DFT results

- La<sub>3</sub>Sc<sub>2</sub>Zn<sub>3</sub> [Immm, #71]: r²SCAN field gradient Vzz (Sc) -1.10 ×10²¹ V/m², field gradient's asymmetry (Sc) 0.19, quadrupole coupling size (Sc) 5.84 MHz, highest NQR line (Sc) 1.25 MHz
- BaCu<sub>5</sub>AuP<sub>2</sub> [P4/mmm, #123]: r²SCAN field gradient Vzz (Au) 4.78 ×10²¹ V/m², field gradient's asymmetry (Au) 0.00
- VAu4 [I4/m]: r²SCAN field gradient Vzz (Au) -4.32 ×10²¹ V/m², field gradient's asymmetry (Au) 0.06
- CsPaPt<sub>2</sub>Sb<sub>2</sub> [P-3m1, #164]: r²SCAN+rVV10 field gradient Vzz (Pt) 47.2 ×10²¹ V/m², field gradient's asymmetry (Pt) 0.00